First-principles data

Pt₅InP (platinum indium phosphide) in P4/mmm, #123 by r²SCAN → 300 K resistivity of 8-nm-wide square nanowires calculated with the r²SCAN functional 35.1 micro-ohm cm
Sc₃Ru₂Au intermetallic in P4/mmm, #123 by r²SCAN → net magnetization 0.0 μB/atom
GaSiO3 in P-31m, temperature: 300, mass of: Ga, mass: 27.0 by Boltzmann equation in r2SCAN, with Ga's mass set to 27 → wave-like tunneling fraction of the lattice thermal conductivity at 300 K from the Boltzmann transport equation in r2SCAN with the mass of one element altered 0.93 %, four-phonon contribution to the total scattering rate of heat-carrying phonons at 300 K with one element's mass modified (BTE, r2SCAN) 2.1 %, mean free path above which phonons carry half of the heat at 300 K (Boltzmann transport equation, r²SCAN, altered mass for one element) 207.3 nm, lattice thermal conductivity along the a axis at 300 K from the Boltzmann transport equation in r2SCAN with the atomic mass of one element changed 79.64 W/m·K, phonon thermal conductivity along the b axis at T = 300 K from r²SCAN Boltzmann transport calculations with the mass of one atomic species modified 79.64 W/m·K, phonon thermal conductivity in the c direction at 300 K from the BTE with r2SCAN force constants and one element assigned a different mass 34.52 W/m·K
LiNiTiO₄ (lithium nickel titanium oxide) in C2/c, #15 by r2SCAN+U → maximum local magnetic moment 0.99 Bohr magnetons, saturation magnetic polarisation J_s 0.00 T, energetic preference for ferromagnetism over the lowest-lying alternative ordering -2 meV per magnetic atom